Computed values

LDA run on monoclinic VMoSi3Ge in Cm, No. 8, +4.5% biaxial strain parallel to (100) finished: atomic volume = 14.0 A^3/atom
SG4 run on ZrV3N4 in I4/mmm finished: electronic density of states near the Fermi level (within about 0.2 eV) = 0.863 states/eV per atom
MACE-MPA-0 (machine-learned potential) run on Cr3Si-type Ta3Pt finished: polycrystalline longitudinal elastic wave velocity v_l = 4.982 km/s, polycrystalline shear wave velocity = 2.421 km/s, elastic-constant Debye temperature T_D = 314.5 K
optB88-vdW run on monoclinic Mg2ZnN2 in C2/m, No. 12 finished: atomic volume = 13.7 A^3/atom
PBEsol run on trigonal Al6PAs4Sb in P3m1, No. 156 finished: E_f = -0.38 eV/atom
PET-OMat-S (machine-learned potential) run on monoclinic Fe6Co2NiPd3 in C2/m, No. 12 finished: compression modulus = 159 GPa
PET-MAD-S 1.6+D3(BJ) (machine-learned potential) run on HgZn4S4Te in R3m finished: compression modulus = 66 GPa
r2SCAN run on tetragonal Hg3Zn2Te5 in I-4m2, No. 119, under uniaxial strain of +1.2% in the [001] direction finished: atomic volume = 32.7 A^3/atom